| formula | symmetry | method | result |
|---|---|---|---|
| orthorhombic ordered GeS$_{0.2}$Se$_{0.8}$ | Immm, orthorhombic | r2SCAN | cell volume per atom 21.6 Å³ per atom |
| tetragonal ZrHgO$_2$Se | P4/mmm, tetragonal | PBEsol | D$_{calc}$ 7.267 g cm⁻³; mean NN distance 2.337 angstrom; a 4.010 angstrom; lattice parameter c 5.723 angstrom; ⟨d⟩ from the Hg site to its 4 NNs 2.836 angstrom |